Simulation summary

Compound  Symmetry  Method  Result
Y4InGaO  Cmcm  r2SCAN  electric field gradient V_zz at In -3.63 ×10²¹ V/m²; In-site field-gradient asymmetry parameter 0.46; magnitude of the In quadrupole coupling constant 67.8 MHz; highest nuclear quadrupole resonance frequency of indium 11.1 MHz; electric field gradient V_zz at Ga -3.20 ×10²¹ V/m²; Ga-site field-gradient asymmetry parameter 0.43
ordered K0.625Na0.375I  R-3m, rhombohedral  r2SCAN+rVV10  electric field gradient V_zz at Na 0.09 ×10²¹ V/m²; Na-site field-gradient asymmetry parameter 0.89; magnitude of the Na quadrupole coupling constant 0.226 MHz; highest nuclear quadrupole resonance frequency of sodium 0.127 MHz
LaZn3Ga  I4mm, tetragonal  r2SCAN  electric field gradient V_zz at La 7.15 ×10²¹ V/m²; La-site field-gradient asymmetry parameter 0.00; magnitude of the La quadrupole coupling constant 35.6 MHz; highest nuclear quadrupole resonance frequency of lanthanum 7.63 MHz; electric field gradient V_zz at Ga 2.80 ×10²¹ V/m²; Ga-site field-gradient asymmetry parameter 0.00
MgPd6Al8  R-3  r2SCAN  electric field gradient V_zz at Mg 2.68 ×10²¹ V/m²; Mg-site field-gradient asymmetry parameter 0.00; magnitude of the Mg quadrupole coupling constant 12.9 MHz; highest nuclear quadrupole resonance frequency of magnesium 3.87 MHz; electric field gradient V_zz at Pd -3.23 ×10²¹ V/m²; Pd-site field-gradient asymmetry parameter 0.13